Simulation summary

- diamond (C), Mnᵢ migration, path: the lowest for long-range travel, charge +1: DFT-r2SCAN (remark: a rival form or path lies close; a doubtful electronic state; it may have changed its form; this method missed its lab check) diffusion barrier for the most favourable orientation under uniaxial [110] loading, strain -1% 2.262 eV, diffusion barrier for the most favourable orientation under uniaxial [110] loading, strain +1% 2.225 eV